Computed values

W2VMoS2Te5Se in P1, No. 1 by r²SCAN+D3(BJ) -> density 7.740 g/cm3, average nearest-neighbor distance 2.515 Å, a-axis length 6.840 Å, b-axis lattice constant 6.844 Å, unit-cell parameter c 7.843 Å, mean interatomic distance between molybdenum and its 6 nearest neighbouring atoms 2.629 Å
AlGa3Te10 in P1, No. 1 by HSE06+D3 -> density 5.489 g/cm3, average nearest-neighbor distance 2.654 Å, a-axis length 7.139 Å, b-axis lattice constant 8.374 Å, unit-cell parameter c 8.300 Å, mean interatomic distance between aluminum and its 4 nearest neighbouring atoms 2.643 Å
ZrScIr3In2 in Pm by r2SCAN -> density 11.94 g/cm3, average nearest-neighbor distance 2.732 Å, a-axis length 7.753 Å, b-axis lattice constant 4.557 Å, unit-cell parameter c 7.880 Å, β (conventional cell) 109.6 °
Pt4Ti3PdSi2Ge2 in I4mm, No. 107 by r2SCAN -> density 10.88 g/cm3, average nearest-neighbor distance 2.459 Å, a-axis length 5.404 Å, unit-cell parameter c 12.88 Å, mean nearest-neighbour (NN) separation for palladium 2.303 Å, mean nearest-neighbour (NN) separation for titanium 2.518 Å
Y8Cu5AuZn2 in I4/mmm by r2SCAN -> density 6.539 g/cm3, average nearest-neighbor distance 3.011 Å, a-axis length 4.958 Å, unit-cell parameter c 28.04 Å, mean interatomic distance between gold and its 8 nearest neighbouring atoms 3.049 Å, mean interatomic distance between copper and its 8 nearest neighbouring atoms 3.020 Å
LiNaPb2Br5Cl in P1, No. 1 by HSE06 -> density 4.659 g/cm3, average nearest-neighbor distance 2.797 Å, a-axis length 7.396 Å, b-axis lattice constant 7.418 Å, unit-cell parameter c 7.777 Å, mean interatomic distance between chlorine and its 4 nearest neighbouring atoms 2.830 Å
Tl2TcFCl5 in I4mm, No. 107 by r2SCAN -> density 5.149 g/cm3, average nearest-neighbor distance 2.472 Å, a-axis length 7.074 Å, unit-cell parameter c 9.061 Å, mean interatomic distance between thallium and its 12 nearest neighbouring atoms 3.434 Å
Ti5NbMo4Co2 in I4/mmm, No. 139 by r2SCAN -> density 7.634 g/cm3, average nearest-neighbor distance 2.677 Å, a-axis length 4.407 Å, unit-cell parameter c 18.68 Å, mean interatomic distance between titanium and its 8 nearest neighbouring atoms 2.692 Å, mean interatomic distance between niobium and its 8 nearest neighbouring atoms 2.731 Å
InGe in P4/mmm, No. 123 by r2SCAN -> density 6.947 g/cm3, average nearest-neighbor distance 3.063 Å, mean interatomic distance between indium and its 14 nearest neighbouring atoms 3.306 Å, mean interatomic distance between germanium and its 14 nearest neighbouring atoms 3.306 Å
Co8MnAl3Ga4 in Pm-3m, No. 221 by r2SCAN -> density 8.018 g/cm3, average nearest-neighbor distance 2.455 Å, a-axis length 5.683 Å, mean interatomic distance between manganese and its 8 nearest neighbouring atoms 2.472 Å, mean interatomic distance between aluminum and its 8 nearest neighbouring atoms 2.457 Å
Sc2HfO5 in Cmcm, No. 63 by r2SCAN -> density 5.389 g/cm3, average nearest-neighbor distance 2.037 Å, a-axis length 3.933 Å, b-axis lattice constant 10.43 Å, unit-cell parameter c 10.47 Å, mean interatomic distance between hafnium and its 6 nearest neighbouring atoms 2.083 Å
NbPtCuNi3 in R3m, No. 160 by r2SCAN -> density 11.86 g/cm3, average nearest-neighbor distance 2.480 Å, a-axis length 4.716 Å, unit-cell parameter c 11.51 Å, mean interatomic distance between copper and its 6 nearest neighbouring atoms 2.352 Å, mean interatomic distance between nickel and its 6 nearest neighbouring atoms 2.356 Å
Ni5Co3Cu3 in Cm, No. 8 by PBEsol -> density 9.387 g/cm3, average nearest-neighbor distance 2.444 Å, a-axis length 12.63 Å, b-axis lattice constant 3.477 Å, unit-cell parameter c 5.503 Å, β (conventional cell) 104.7 °
MgZn4Cd3S2Se2Te4 in P1, No. 1 by HSE06 -> density 5.103 g/cm3, average nearest-neighbor distance 2.520 Å, a-axis length 6.024 Å, b-axis lattice constant 6.026 Å, unit-cell parameter c 12.15 Å, mean interatomic distance between cadmium and its 4 nearest neighbouring atoms 2.706 Å
GaIn4BP6 in Cm by HSE06 -> density 4.563 g/cm3, average nearest-neighbor distance 2.315 Å, a-axis length 20.66 Å, b-axis lattice constant 3.925 Å, unit-cell parameter c 6.512 Å, β (conventional cell) 90.09 °
Mn6Fe3Co2Ge in Cmmm, No. 65 by PBEsol -> density 8.493 g/cm3, average nearest-neighbor distance 2.417 Å, a-axis length 3.975 Å, b-axis lattice constant 11.95 Å, unit-cell parameter c 5.661 Å, mean interatomic distance between cobalt and its 8 nearest neighbouring atoms 2.421 Å